First-principles data

rhombohedral indium gallium zinc oxide (InGaZnO4) [No. 160], -3% biaxial strain in the (0001) plane by DFT (r2SCAN) => energy relative to the unstrained cell 21.67 meV/atom, mean in-plane stress, positive in tension -10.26 GPa
tetragonal AuTi3 [No. 123], +2% biaxial strain in the (001) plane by WC => density of states within about 0.2 eV of the Fermi level 1.015 states/eV per atom, mean Fermi velocity 2.173 10⁵ m/s
tetragonal ordered Ge0.25Si0.75 [No. 115] by DFT-PBEsol => volume 20.6 Å³/atom
monoclinic ordered In0.5Ga1.5PBi [No. 6] by DFT (r2SCAN) => formation energy -0.12 eV/atom
BiSb3SeTe5 [Pm] by r2SCAN+D3(BJ) => mean distance from the Bi site to its 6 nearest neighbours 3.103 Å
rhombohedral ordered AlP0.75As0.25 [No. 160] by DFT (r2SCAN) => lowest optical phonon at the zone centre (negative if imaginary) 74.92 cm⁻¹, mean lattice thermal conductivity at 300 K 58.52 W/(m K), lattice thermal conductivity across the c axis at 300 K 70.52 W/(m K), mean lattice thermal conductivity at 300 K with a single isotope of each element 58.52 W/(m K)
tetragonal Mg2Ba2P2O [No. 139] by DFT-PBEsol => shear modulus (Hill average) 33.62 GPa, Young's modulus (Hill average) 81.09 GPa, elastic constant C11 107.8 GPa, elastic constant C12 43.58 GPa, elastic constant C13 17.30 GPa
tetragonal NiCoBaAs2 [No. 119], on the lattice of BaCoNiP2 by LAK => density of states within about 0.2 eV of the Fermi level 0.543 states/eV per atom, spin polarisation near the Fermi level 11.93 %, largest spin moment on one atom 1.357 μB